DFT results

crystal	system	theory	remark	result
O dangling bond (backed by two Al) near the interface of amorphous Al₂O₃ on monolayer MoS₂	1.7 Å deep in a-Al₂O₃, measured from interface 1	HISS	one site in one model; the glass itself may hold the carrier; the same calculation in HSE06 missed its lab check	ε(0/-1) − E_VBM (monolayer MoS₂) 0.28 eV
O vacancy in the near-interface region of amorphous HfO₂ on a single MoS₂ layer	layer: amorphous HfO₂, distance from interface 1: 5.2 Å, bonded atoms: 4 Hf	HSE06+D3(BJ)	one site in one model; one charge is only metastable; a nearby site is lower; a lower state of another sort isn't counted; not converged with the cell's size; a lower structure may be missing; this method missed its lab check	ε(+2/+1) − E_VBM (monolayer MoS₂) 3.13 eV; transition level below conduction band of monolayer MoS2 (+2/+1) -1.01 eV; Et − Ev (+2/+1), a-HfO₂ 3.98 eV; E_CBM(a-HfO₂) − ε(+2/+1) 1.57 eV; ε(+2/0) − E_VBM (monolayer MoS₂) 2.86 eV; transition level below conduction band of monolayer MoS2 (+2/0) -0.74 eV
O vacancy in the near-interface region of amorphous SiO₂ on a single MoS₂ layer	layer: amorphous SiO₂, distance from interface 1: 1.8 Å, bonded atoms: 2 Si	HISS	one site in one model; one charge is only metastable; not converged with the cell's size; the same calculation in HSE06 missed its lab check	ε(+1/0) − E_VBM (monolayer MoS₂) -0.43 eV
Mo vacancy near the interface of h-BN on monolayer MoS2	monolayer MoS₂ side of interface 2, 3.1 Å in, site with 6 S neighbours	TASK	one site in one model; one charge is only metastable; the carrier is trapped on other atoms nearby; not converged with the cell's size; a broken-symmetry spin state; the same calculation in HSE06 missed its lab check	ε(+2/+1) − E_VBM (monolayer MoS₂) -0.44 eV; ε(+1/0) − E_VBM (monolayer MoS₂) -0.03 eV